DFT results

With r2SCAN+rVV10, we obtain for Cmcm BaPdS$_2$(110) with a Fm$\bar{3}$m BaF$_2$(110) overlayer a work of separation (WoS) of 0.608 J m⁻², a shortest nearest-neighbor distance across the interface of 2.72 Å and an interfacial dipole of -1.01 eV.

Calculations on the β-Al$_x$In$_{1-x}$GaO$_3$ (x = 0.75)/β-(Al$_x$Ga$_{1-x}$)$_2$O$_3$ (x = 0.75) interface, pseudomorphic on β-Al$_{1.25}$In$_{0.25}$Ga$_{0.5}$O$_3$(010) with a dielectric-dependent hybrid + SOC (remark: this method failed a lab check: barrier for holes) yield a valence band offset ΔE$_v$ (positive if lower in the second layer) of 0.166 eV.

Calculations on the NaTa$_x$Sb$_{1-x}$O$_3$ (x = 0.25)/BiGaO$_3$ interface, pseudomorphic on NdGaO$_3$(001) with a dielectric-dependent hybrid + SOC yield a valence band offset ΔE$_v$ (positive if lower in the second layer) of -1.62 eV, a calculated E$_g$(first layer) of 4.58 eV and a calculated E$_g$(second layer) of 3.33 eV.

With r2SCAN+rVV10 with HSE06 band edges, we obtain for P42/mnm MgSb2O6(001) on P3221 SiO2(01-11), fit 2 a valence band offset ΔE$_v$ (positive if lower in the substrate) of 0.0675 eV and a conduction band offset ΔE$_c$ (positive if lower in the substrate) of -4.52 eV.